Task: estimate the rSCAN result for PtO2 (Fm-3m) (remark: doubtful: it includes the strain energy of another functional's geometry).
Answer: E − E_rutile 509.3 meV/atom